Simulation summary

## (0001)-oriented wurtzite-phase ZnO, surface-hydroxylated to 5.6 bridging OH groups/nm², surface Zn atom (bonded to 3 O, and to C of the adsorbate; 1.0 Å below the adsorbate-free surface's top heavy atom) beside reacted InMe3 (split into C2H6In (on O) and CH3 (on Zn)), coverage 0.92 × 10¹⁴ cm⁻²
HSE06 ΔSCF on r2SCAN+rVV10 geometries results
remark: its lab check passed, but had no case like this; the slab has an unscreened polarization field; the slab's own field lowers the top's lines by roughly 0.2 eV against the substrate's; its calibration, in a metal, may not carry over; other products may be lower
BE(Zn 2p3/2) relative to E_vac of the surface prior to adsorption (single-line experimental calibration): 1023.95 eV

## a-InGaZnO₄ with OH coverage of 6.9 nm⁻², surface Zn atom (bonded to 3 O, and to Cl of the adsorbate; 3.3 Å below the adsorbate-free surface's top heavy atom) beside reacted GaCl3 (split into Cl2Ga (on O) and Cl (on Zn)), coverage 0.86 × 10¹⁴ cm⁻²
PBEsol ΔSCF on r2SCAN+rVV10 geometries results
remark: its lab check passed, but had no case like this; one small patch, and a learned potential made the glass; the surface is metastable, as it has a lower form; its calibration, in a metal, may not carry over; other products may be lower
BE(Zn 2p3/2) relative to E_vac of the surface prior to adsorption (single-line experimental calibration): 1025.99 eV